Simulation summary

r2SCAN run on hexagonal palladium monotelluride finished: CIE 1976 colour parameter b* = 13, ratio of the two largest principal plasma energies (smaller/larger) = 0.76, localized surface plasmon resonance quality factor −ε1/ε2 at 633 nm = 1.15, difference in %R between polarizations (λ = 633 nm) = 11 points
r2SCAN run on platinum digermanide (PtGe2) in Pnnm, wavelength: 633, thickness: 10 finished: CIE 1976 colour parameter b* = -6, CIELAB chroma = 6, integrated solar absorptance A_sol of an optically flat surface = 51 %, visible light transmittance of a film 10 nm thick = 29 %, hyperbolic bandwidth = 0.01 eV, difference in %R between polarizations (λ = 633 nm) = 11 points
PBEsol run on sudburyite (palladium monoantimonide), wavelength: 633, thickness: 10 finished: CIE 1976 colour parameter b* = 11, CIELAB chroma = 12, integrated solar absorptance A_sol of an optically flat surface = 28 %, visible light transmittance of a film 10 nm thick = 30 %, hyperbolic bandwidth = 0.00 eV, difference in %R between polarizations (λ = 633 nm) = 10 points
PBEsol run on Sr5Sn3 in I4/mcm, wavelength: 633, thickness: 10 finished: CIE 1976 colour parameter b* = 8, CIELAB chroma = 9, integrated solar absorptance A_sol of an optically flat surface = 51 %, visible light transmittance of a film 10 nm thick = 25 %, hyperbolic bandwidth = 0.00 eV, difference in %R between polarizations (λ = 633 nm) = 2 points
PBEsol run on ZrTa3N4 in Pm-3m, wavelength: 633, thickness: 10 finished: CIE 1976 colour parameter b* = 5, CIELAB chroma = 5, integrated solar absorptance A_sol of an optically flat surface = 9 %, visible light transmittance of a film 10 nm thick = 35 %, hyperbolic bandwidth = 0.00 eV, difference in %R between polarizations (λ = 633 nm) = 0 points
r2SCAN run on UNiIr2 in P4/mmm, wavelength: 633, thickness: 10 finished: CIE 1976 colour parameter b* = 2, CIELAB chroma = 4, integrated solar absorptance A_sol of an optically flat surface = 44 %, visible light transmittance of a film 10 nm thick = 15 %, hyperbolic bandwidth = 0.00 eV, difference in %R between polarizations (λ = 633 nm) = 2 points
PBEsol run on Ti2AlC MAX phase in P63/mmc, wavelength: 555, thickness: 200 finished: CIE 1976 colour parameter b* = -3, CIELAB chroma = 4, integrated solar absorptance A_sol of an optically flat surface = 49 %, visible light transmittance of a film 200 nm thick = 0.00 %, hyperbolic bandwidth = 0.00 eV, difference in %R between polarizations (λ = 555 nm) = 3 points
r2SCAN+rVV10 run on NiVTe2 in P-3m1, wavelength: 1550, thickness: 10 finished: CIE 1976 colour parameter b* = -1, CIELAB chroma = 4, integrated solar absorptance A_sol of an optically flat surface = 58 %, visible light transmittance of a film 10 nm thick = 41 %